Simulation summary

C11H13BrO3 in C2 | r²SCAN+rVV10 | C 2p electron count per atom (filled states): 2.8 | barycentre of the filled part of the C 2p band referenced to the valence band edge E_v: -4.61 eV | H 1s electron count per atom (filled states): 0.7 | barycentre of the filled part of the H 1s band referenced to the valence band edge E_v: -5.18 eV | O 2p electron count per atom (filled states): 4.5 | barycentre of the filled part of the O 2p band referenced to the valence band edge E_v: -3.72 eV
La6Sn2TeSe3 in C2/m | r²SCAN+rVV10 | Sn 5p electron count per atom (filled states): 3.0 | band center ε_5p − E_F of occupied Sn states: -1.28 eV | Te 5s electron count per atom (filled states): 1.6 | band center ε_5s − E_F of occupied Te states: -11.99 eV | Te 5p electron count per atom (filled states): 4.4 | band center ε_5p − E_F of occupied Te states: -3.69 eV
Mg16Al12F in Cm | r²SCAN | Al 3p electron count per atom (filled states): 3.0 | band center ε_3p − E_F of occupied Al states: -3.12 eV | F 2p electron count per atom (filled states): 5.7 | band center ε_2p − E_F of occupied F states: -8.64 eV
ScAuGa2 in P4/mmm | r²SCAN | Sc 3d electron count per atom (filled states): 2.0 | band center ε_3d − E_F of occupied Sc states: -2.13 eV | Au 5d electron count per atom (filled states): 9.5 | band center ε_5d − E_F of occupied Au states: -5.13 eV | Ga 4s electron count per atom (filled states): 1.2 | band center ε_4s − E_F of occupied Ga states: -6.27 eV